First-principles data

Au3TaTe4 [No. 215] by r2SCAN+rVV10 → specific heat capacity at constant volume cV (T = 298 K) 0.151 J/(g K)